Calculated properties

[r2SCAN+rVV10] a free-standing (011) film of 8 cation layers cut from polar orthorhombic (Pca21) HfO2, polar axis c, with 1 × (O replaced by 2 Cl) on each face per 37 Å² cell (remark: not checked against measurements; includes the effect of the field from its faces' net charge; it may have no barrier to the lower form; only metastable): surface excess energy per unit area, averaged over the top and bottom surfaces and referenced to the crystal and free HCl and H2O at 0 K = 1.056 J m⁻², energy with respect to the bulk monoclinic (P21/c) phase and isolated HCl and H2O molecules at 0 K = 350.8 meV per cation, energy relative to the most stable structure found for this film = 12 meV per cation
[r2SCAN-D4//PBE0-D3(BJ)] gas-phase reaction Sn(nBu)Cl3 → SnHCl3 + C4H8, C4H8: 1-butene (remark: not checked against measurements): enthalpy of activation at 298 K (one step) = 264.6 kJ mol⁻¹
[r2SCAN+rVV10//rev-vdW-DF2] decomposition of surface-bound CH3C(C)CH3 to surface-bound CH3C(C)CH2 and hydrogen adatom on Rh(111) (remark: not checked against measurements; the slab's lower magnetic state isn't used): reaction energy for separately adsorbed reactants and products = -0.02 eV
[DFT-r2SCAN] B-substituted Ga0.75Sc0.25N in the layered hexagonal phase, kept flat, with B at 16.7% cation-site occupancy, no applied stress, one SQS realization with cell contents Ga28Sc12B8N48 (remark: not checked against measurements): energy referenced to the wurtzite polymorph = 217.5 meV per formula unit
[DFT-r2SCAN] amorphous In-Zn-O with In:Zn = 5:1, In atom (bonded to 6 O at 2.11 to 2.50 Å), defect-free, melt-quenched sample 2 (remark: such values missed their lab check, which had only other elements; a learned potential made the glass; the sign means little, as η is near 1): ¹¹⁵In C_Q = -275 MHz, η (EFG) = 0.93
[transition-state theory on ωB97M-V//r2SCAN+rVV10] H-terminated Si0.5Ge0.5(100)-(2×1) (one H per dimer atom), PCl3 adsorbed, A = 1.22 nm² per cell (remark: not checked against measurements; one random arrangement of the alloy): log10 of the first-order rate constant for molecular desorption in s⁻¹ at 150 °C = 12.3, log10 of the first-order rate constant for molecular desorption in s⁻¹ at 250 °C = 13.0
[PBE0-D3(BJ)//ωB97X-D3(BJ)] gas-phase dissociative ionization e⁻ + ZnMeF → ZnF + CH3⁺ + 2 e⁻ (remark: not checked against measurements): thermodynamic threshold (T = 0 K) = 13.15 eV
[rev-vdW-DF2//r2SCAN+rVV10] HF/wz-ZnO(10-10) adsorption system (1.5 molecules nm⁻², initially bare surface), removal of one surface atom as H2O(g), surface area of 1.34 nm² per cell (remark: not checked against measurements; an upper bound): ΔE_rem (minimum over sites found, any ligands supplied by the surface) = 1.95 eV
[DFT-r2SCAN] Cl substituting for Al at the coincidence interface of Al-terminated θ-CuAl2(001) with Ti(0001), area per solute 1.08 nm², surface cell ratio 3:15, relative rotation 15°, residual Ti strain 0.1% / -3.6% (remark: not checked against measurements; an idealized interface, with no sites tried inside the Ti; the partner has distorted; the host has moments that may be an artifact; the interface was relaxed in a higher electronic state; the conductor would break within itself first): free surface segregation energy, bulk CuAl2 substitutional site → CuAl2 fracture surface (negative when surface-bound) = -3.29 eV
[DFT-r2SCAN] non-crystalline In–Ga–Zn oxide with [In]:[Ga]:[Zn] = 10:1:1, O atom (bonded to 3 In and 1 Zn; 3.98 Å from the defect) at an O vacancy holding two H (charge 0; as two H on metals; the missing O was bonded to 3 In and 1 Zn; nearest metals In at 2.1 Å, In at 2.2 Å, Zn at 2.3 Å, In at 3.1 Å and In at 3.2 Å) (remark: not checked against measurements; a learned potential made the glass; with the core hole its sign may differ): initial-state chemical shift of the O 1s binding energy from its mean in the defect-free film = 0.44 eV, initial-state ΔBE(O 1s) vs. the same atom without the defect = 0.26 eV
[r2SCAN+rVV10] lone Mo adatom on two epitaxial Ag monolayers strained to the in-plane lattice of the underlying Ru(0001) (remark: this method missed its lab check on metal adatoms; a lower site may have been missed; the added element's arrangement is assumed; one such structure, met by chance): ΔE_ads relative to the free atom, after incorporation into or rearrangement of the surface = -2.232 eV
[PBEsol ΔSCF on r2SCAN+rVV10 geometries] adsorbate-free Mo (110) facet, C atom (bonded to 2 O and C, and to Mo of the surface) of intact adsorbed acetic acid, surface coverage 0.89 nm⁻²: binding energy Eb of the carbon 1s level with respect to the Fermi energy after calibration to one experimental line = 286.71 eV